When the reactant complex of the gas-phase protolysis Pt(CH3)2(cod) + CH3CH(CH3)OH → Pt(CH3CH(CH3)O)(CH3)(cod) + CH4 (singlet; cod: 1,5-cyclooctadiene) is calculated with ωB97X-D3(BJ), the ΔS(298 K, 1 bar) relative to separated reactants is -167.3 J/(mol K) and the q_Hirshfeld (first reactant fragment) is 0.04 e.

When the recoil ejection of HfBr from the surface of hydroxylated monoclinic HfO2(001), with 7.6 bridging OH per nm², then modified (OH replaced by Br: 3.8 per nm²) (kick along the outward normal to the group HfBr as a whole with ligands that it shared with its neighbours, which has 5 Hf-O and 1 Br-Hf bonds to the surface and whose Hf lies 2.60 Å below the highest atom, 1.06 nm² cell at 0 K, one trajectory after a recoil of 11.91 eV, the departing fragment being the kicked atoms with any ligands that hung on them, less any that have broken away) is calculated with r2SCAN molecular dynamics (remark: may be off, as the trajectory didn't conserve energy well), the normal kinetic energy of the departing fragment at 17.8 fs is 9.95 eV, the normal kinetic energy of the departing fragment at 37.3 fs is 7.16 eV, the normal kinetic energy of the departing fragment at 61.3 fs is 4.74 eV, the normal kinetic energy of the departing fragment at 91.3 fs is 2.91 eV, the normal kinetic energy of the departing fragment at 130.3 fs is 1.62 eV and the normal kinetic energy of the departing fragment at 187.3 fs is 0.80 eV.

We ran optB88-vdW//rev-vdW-DF2 on atomic nitrogen adsorbed on ruthenium (0001) with CH3 preadsorbed at 5.9 per nm² (1.02 nm² cell) (remark: the same calculation in rev-vdW-DF2 missed its lab check on clean surfaces) and found that its formation energy relative to NH3(g) and H2(g) is -0.30 eV and its change in adsorbate binding energy from the clean surface (positive = weakened, negative = strengthened) is 0.08 eV.

We ran rev-vdW-DF2 on the SiH3N(CH3)2 adsorbate on a tetragonal WSi2(112) slab with Si termination and a pre-existing Br adlayer of 6.4 atoms nm⁻² (1.24 nm² cell) (remark: the surface itself rearranges; the layer has a lower arrangement that the search missed) and found that its Bader charge on the adsorbate (net) is 0.06 e, its adsorption-induced work function change is -0.24 eV and its highest-frequency harmonic mode of the adsorbate is 3016 cm⁻¹.

When a surface Zr atom (bonded to 6 O, and to Cl of the adsorbate; 1.3 Å below the adsorbate-free surface's top heavy atom; one of 4 alike) beside the adsorbed product of the step TiCl3* → TiCl2* + Cl* (earlier: TiCl4 dissociates at its bond to Cl) on bare monoclinic ZrO2(-111) (coverage 0.75 per nm²) is calculated with HSE06 ΔSCF on r2SCAN+rVV10 geometries (remark: its lab check passed, but had no case like this; its calibration, in a metal, may not carry over; the product may have lower forms; less sure for a transition metal in a compound), the Zr 3d5/2 BE (vs. E_vac of the adsorbate-free surface, one-point calibration to experiment) is 186.96 eV.

We ran rev-vdW-DF2 on the dissociation of adsorbed HI into adsorbed H and I on Mo(110) with 2.7 preadsorbed CH2CHCH2 per nm² (1.12 nm² cell) (remark: this method missed its lab check on clean surfaces' barriers) and found that its activation energy from the adsorbed reactant is 0.32 eV and its Ea of the reverse step, with the products adsorbed apart as the reference is 2.76 eV.

We ran RPBE//rev-vdW-DF2 on the reaction Sc(Me-amd)Cp2* + H* → ScCp2* + HMe-amd* on Al/Sc-terminated Al3Sc(111) precovered with 6.9 H per nm² (2.03 nm² cell, HMe-amd: N,N'-dimethylacetamidine, Me-amd: N,N'-dimethylacetamidinate) (remark: the layer rearranges into a higher form than its reference, and a lower one may exist; the search may have missed a lower arrangement of the layer; only an estimate, as no saddle converged; the clean surface's cell may differ in width; the clean surface's value is doubtful) and found that its ΔΔE_TS (covered − clean, each vs. gas phase) is 0.39 eV.

When Ti on Ru's site in amorphous Ru46W28N26 (mean over sites) is calculated with RPBE on r2SCAN geometries (remark: not checked against measurements; a learned potential made the glass; other atoms move most in some hops; some hops don't start from their lowest state; only 2 sites gave a value; sites were chosen for an easy hop of the host's atom), the migration energy for exchange with a neighbouring Ru vacancy is 0.13 eV.